DFT results

tetragonal NbO3Rb (space group P4mm, No. 99), Tb on the Rb site, at the allowed chemical potentials that minimize its formation energy; r²SCAN with HSE06 band edges (remark: further charges may be stable); E_form (EF at midgap): -2.24 eV
MgO, Ti on the Mg site next to Li on the Mg site; HSE; (+1/0) thermodynamic transition level above the valence band edge: 3.54 eV; (+1/0) thermodynamic transition level below the conduction band edge: 3.00 eV; (0/-1) thermodynamic transition level above the valence band edge: 5.41 eV; (0/-1) thermodynamic transition level below the conduction band edge: 1.13 eV
Ag3Cu3P2S8 (space group P1), Sr on Ag's site, site 1a at 0 0 0; r²SCAN with HSE06 band edges (remark: further charges may be stable); (+1/-1) thermodynamic transition level above the valence band edge: 1.74 eV; (+1/-1) thermodynamic transition level below the conduction band edge: 0.59 eV
cubic Fe4SnTi (space group F-43m, No. 216), (111) face, top layer Sn, then Fe; r²SCAN; electron work function: 4.6 eV
triclinic Br3H3NSc (space group P-1, No. 2), (010) face, top layer Br, then Br; r²SCAN+rVV10; Br surface-atom displacement along the outward normal, referenced to the slab center: -0.01 Å
LiCeP4O12 (space group C2/c), (001) surface, ending in O (out of PO2) over O, PO (out of PO2) and PO, from the bulk band edges; r²SCAN+U; electron affinity: 4.8 eV
YOF (space group P21/c), Y vacancy; r²SCAN with HSE06 band edges; no-phonon line energy for electron trapping by the defect in charge state -2: 3.98 eV; reorganization energy for electron capture by the q = -2 defect: 1.32 eV; average phonon energy for electron capture in charge state -2: 49 meV; lower bound to the Huang-Rhys S factor for electron capture at a centre in charge state -2: 27.2; classical NMP barrier (e⁻ capture, initial charge state -2): 1.34 eV; emission maximum assuming radiative electron capture by a center of charge -2: 2.66 eV
tetragonal FK3O4Se (space group I4/mcm, No. 140), Sm on the K site, 8h position, fractional coordinates 0.19, 0.69, 0; HSE (remark: further charges may be stable; 4f levels left out); (+2/0) thermodynamic transition level above the valence band edge: 4.06 eV; (+2/0) thermodynamic transition level below the conduction band edge: 2.15 eV
La3Ir0.125Nb0.875O7 (space group Cmcm, No. 63), random solid solution; HSE; calculated energy gap: 1.8 eV
orthorhombic O4SrY2 (space group Cmcm, No. 63), Sr-on-Y antisite; r²SCAN with HSE06 band edges (remark: further charges may be stable); no-phonon line energy for electron trapping by the defect in charge state 0: 3.62 eV; reorganization energy for electron capture by the q = 0 defect: 1.00 eV; average phonon energy for electron capture in charge state 0: 46 meV; lower bound to the Huang-Rhys S factor for electron capture at a centre in charge state 0: 21.4; classical NMP barrier (e⁻ capture, initial charge state 0): 1.73 eV; emission maximum assuming radiative electron capture by a center of charge 0: 2.63 eV
CsUO2(SeO3)Cl (space group P21/c), (011) surface, ending in Cl over O; r²SCAN; surface energy σ: 0.1 J m-2
CaCu5-type NdPt5, (10-11) face, top layer Pt, then NdPt2; r²SCAN; electron work function: 4.5 eV